DFT results

With r²SCAN with independent particles and G0W0's gap, we obtain for MgO (gap: G0W0, wavelength: 589, thickness: 500) a variation of the optical absorption onset with polarisation of 0.00 eV, an abs. coeff. (589 nm) of 0.00 per μm, a high-frequency dielectric constant ε∞ in the independent-particle approximation of 2.65 and an Abbe value of 90.9. As measured, it has an electronic permittivity of 2.95 (square of refractive index).